* Cs6ZnSnS6 (cesium zinc tin sulfide) (Cm, no. 8): PBE (remark: doubtful: it includes the strain energy of another functional's geometry) ΔHf -1.04 eV per atom